First-principles data

## orthorhombic Ir1 Ni1 Pt2 Ta2 Zn2 [C222]
PBEsol results
density of states within about 0.4 eV of the Fermi energy: 0.527 states/eV per atom
highest phonon frequency at q = 0 for the cell used in the calculation: 225.6 1/cm
ΔE_mix vs. I-4m2 TaIrPtZn and I-4m2 TaNiPtZn: 1.980 meV per atom

## monoclinic Ga1 Ge2 In2 Sc1 Se6 [C2]
LDA results
density of states within about 0.4 eV of the Fermi energy: 0.263 states/eV per atom

## tetragonal Au1 In2 Sc3 [P4/mmm]
HSE12 results
density of states within about 0.4 eV of the Fermi energy: 0.490 states/eV per atom

## hexagonal Ba2 Ga3 Si1 [P6/mmm]
optB86b-vdW results
density of states within about 0.4 eV of the Fermi energy: 0.506 states/eV per atom

## tetragonal ordered MnFe2Al1.5In1.5 [I4/mmm]
PBEsol results
remark: doubtful: it relaxed to a cell whose proportions differ from the given one's by over 8%
density of states within about 0.4 eV of the Fermi energy: 1.033 states/eV per atom
spin polarisation near the Fermi level: -59.20 %
maximum local spin moment: 2.574 μB

## orthorhombic Co2 Ge1 Zn1 [Cmmm]
r²SCAN results
density of states within about 0.4 eV of the Fermi energy: 0.574 states/eV per atom
highest phonon frequency at q = 0 for the cell used in the calculation: 282.4 1/cm

## hexagonal Al1 C2 Ta3 [P63/mmc], at 4 GPa
TM results
density of states within about 0.4 eV of the Fermi energy: 0.174 states/eV per atom

## hexagonal Ni1 Sn1 [P63/mmc]
LDA results
density of states within about 0.4 eV of the Fermi energy: 0.493 states/eV per atom

## NbPt [P4/mmm]
r²SCAN results
density of states within about 0.4 eV of the Fermi energy: 0.585 states/eV per atom

## trigonal Hf1 Li3 Se6 Zr2 [P-31m]
rev-vdW-DF2 results
density of states within about 0.4 eV of the Fermi energy: 0.396 states/eV per atom
highest phonon frequency at q = 0 for the cell used in the calculation: 328.7 1/cm
ΔE_mix vs. P-3m1 LiZrSe2 and P-3m1 LiHfSe2: -2.291 meV per atom

## cubic C1 Ge1 Sc3 [Pm-3m]
LDA results
density of states within about 0.4 eV of the Fermi energy: 0.458 states/eV per atom

## trigonal Hf1 Se6 Ti2 [P-31m]
vdW-DF-C09 results
density of states within about 0.4 eV of the Fermi energy: 0.338 states/eV per atom

## InCoCu2Sn8 [I4/mmm]
PBEsol results
density of states within about 0.4 eV of the Fermi energy: 0.540 states/eV per atom

## o-MAX TiMo2AlC2
PBEsol results
density of states within about 0.4 eV of the Fermi energy: 0.439 states/eV per atom
Hill-averaged shear modulus G_H: 141.8 GPa
VRH-averaged elastic modulus E: 353.9 GPa
C11: 413.6 GPa
C12: 155.1 GPa
C13: 145.4 GPa

## tetragonal Cd1 Sc4 Zr1 [P4/mmm]
vdW-DF2 results
density of states within about 0.4 eV of the Fermi energy: 1.535 states/eV per atom

## tetragonal ordered Ba0.5Sr2.5MgAg2 [I4/mmm]
PBEsol+SOC results
density of states within about 0.4 eV of the Fermi energy: 0.777 states/eV per atom